DFT results

We ran PBEsol on diffusion of the pair of substitutional S and a vacancy on Ni sites along the Σ3 (111)[1-10] symmetric tilt grain boundary in CsCl-type NiAl (remark: not checked against measurements) and found that its defect formation energy at the boundary minus that of the same defect in bulk NiAl is -1.64 eV.